Q: What does binary-encounter-Bethe (BEB) theory on G0W0 levels//ωB97X-D3(BJ) give for gaseous Cr(CO)4(PMe3) (name: tetracarbonyl(trimethylphosphine)chromium) (remark: not checked against measurements)?
A: The electron-impact total ionization cross section (TICS) at 50 eV is 27.7 Å², the electron-impact total ionization cross section (TICS) at 70 eV is 30.0 Å², the electron-impact total ionization cross section (TICS) at 100 eV is 29.9 Å², the electron-impact total ionization cross section (TICS) at 200 eV is 24.7 Å², the electron-impact total ionization cross section (TICS) at 500 eV is 15.0 Å² and the electron-impact total ionization cross section (TICS) at 1000 eV is 9.22 Å².

Q: What does binary-encounter-Bethe (BEB) theory on G0W0 levels//ωB97X-D3(BJ) give for gaseous Co(NH2) (name: amidocobalt) (remark: not checked against measurements; spin-contaminated)?
A: The electron-impact total ionization cross section (TICS) at 50 eV is 7.14 Å², the electron-impact total ionization cross section (TICS) at 70 eV is 7.67 Å², the electron-impact total ionization cross section (TICS) at 100 eV is 7.77 Å², the electron-impact total ionization cross section (TICS) at 200 eV is 6.81 Å², the electron-impact total ionization cross section (TICS) at 500 eV is 4.48 Å² and the electron-impact total ionization cross section (TICS) at 1000 eV is 2.86 Å².

Q: What does binary-encounter-Bethe (BEB) theory on G0W0 levels//ωB97X-D3(BJ) give for gaseous tBu (name: tert-butyl radical) (remark: not checked against measurements)?
A: The electron-impact total ionization cross section (TICS) at 50 eV is 11.5 Å², the electron-impact total ionization cross section (TICS) at 70 eV is 12.0 Å², the electron-impact total ionization cross section (TICS) at 100 eV is 11.6 Å², the electron-impact total ionization cross section (TICS) at 200 eV is 9.09 Å², the electron-impact total ionization cross section (TICS) at 500 eV is 5.26 Å² and the electron-impact total ionization cross section (TICS) at 1000 eV is 3.17 Å².

Q: What does binary-encounter-Bethe (BEB) theory on G0W0 levels//ωB97X-D3(BJ) give for gaseous AlMe2(NH3) (name: amminedimethylaluminium) (remark: not checked against measurements)?
A: The electron-impact total ionization cross section (TICS) at 50 eV is 14.1 Å², the electron-impact total ionization cross section (TICS) at 70 eV is 14.3 Å², the electron-impact total ionization cross section (TICS) at 100 eV is 13.4 Å², the electron-impact total ionization cross section (TICS) at 200 eV is 10.2 Å², the electron-impact total ionization cross section (TICS) at 500 eV is 5.76 Å² and the electron-impact total ionization cross section (TICS) at 1000 eV is 3.44 Å².

Q: What does binary-encounter-Bethe (BEB) theory on G0W0 levels//ωB97X-D3(BJ) give for gaseous RhCp(chd) (name: (1,3-cyclohexadiene)(cyclopentadienyl)rhodium) (remark: not checked against measurements)?
A: The electron-impact total ionization cross section (TICS) at 50 eV is 34.5 Å², the electron-impact total ionization cross section (TICS) at 70 eV is 36.0 Å², the electron-impact total ionization cross section (TICS) at 100 eV is 34.7 Å², the electron-impact total ionization cross section (TICS) at 200 eV is 27.4 Å², the electron-impact total ionization cross section (TICS) at 500 eV is 16.0 Å² and the electron-impact total ionization cross section (TICS) at 1000 eV is 9.69 Å².

Task: estimate the binary-encounter-Bethe (BEB) theory on G0W0 levels//ωB97X-D3(BJ) result for gaseous Ni(MeCp)2 (name: bis(methylcyclopentadienyl)nickel) (remark: not checked against measurements).
Answer: electron-impact total ionization cross section (TICS) at 50 eV 31.9 Å², electron-impact total ionization cross section (TICS) at 70 eV 33.8 Å², electron-impact total ionization cross section (TICS) at 100 eV 33.2 Å², electron-impact total ionization cross section (TICS) at 200 eV 27.0 Å², electron-impact total ionization cross section (TICS) at 500 eV 16.3 Å² and electron-impact total ionization cross section (TICS) at 1000 eV 10.1 Å²

Task: estimate the binary-encounter-Bethe (BEB) theory on Hartree-Fock orbitals with an ωB97M-V threshold result for gaseous CrO2(NMe2)2 (name: bis(dimethylamido)dioxochromium) (remark: not checked against measurements; its ionization threshold is unsure).
Answer: electron-impact total ionization cross section (TICS) at 50 eV 18.0 Å², electron-impact total ionization cross section (TICS) at 70 eV 19.8 Å², electron-impact total ionization cross section (TICS) at 100 eV 19.9 Å², electron-impact total ionization cross section (TICS) at 200 eV 16.6 Å², electron-impact total ionization cross section (TICS) at 500 eV 10.1 Å² and electron-impact total ionization cross section (TICS) at 1000 eV 6.24 Å²

Q: What does binary-encounter-Bethe (BEB) theory on Hartree-Fock orbitals with an ωB97M-V threshold give for gaseous MoCl4(thf)2 (name: tetrachlorobis(tetrahydrofuran)molybdenum) (remark: not checked against measurements; its ionization threshold is unsure)?
A: The electron-impact total ionization cross section (TICS) at 50 eV is 36.4 Å², the electron-impact total ionization cross section (TICS) at 70 eV is 38.9 Å², the electron-impact total ionization cross section (TICS) at 100 eV is 38.0 Å², the electron-impact total ionization cross section (TICS) at 200 eV is 30.4 Å², the electron-impact total ionization cross section (TICS) at 500 eV is 17.9 Å² and the electron-impact total ionization cross section (TICS) at 1000 eV is 10.9 Å².